Computed values

Lu2Si2O7 in C2/m, No. 12, Ta on the Lu site (TaLu), 25% Ta-doped by HSE (remark: doubtful) -> highest spin magnetic moment among all atomic sites 1.060 μB
FeCo5, film, in (010) orientation,, ≈10 Å thick, Co → Pt substitution at the outermost Co sites by GGA-PBEsol -> mean NN distance 2.447 Å, separation of the outermost nuclei along the surface normal 9.583 Å, minimum distance d_min from a substitution site to any atom in the rest of the slab 2.548 Å
FeCo2Pt(110) slab in P4mm, No. 99, 5.6 Å thick layer by HSE -> calculated band gap 0.00 eV
Co5NiB2 in C2, No. 5 by GGA-PBEsol -> density of states N(E) averaged over approximately E_F ± 0.4 eV 1.075 states/eV per atom, degree of spin polarisation around E_F -48.75 %, highest spin magnetic moment among all atomic sites 1.317 μB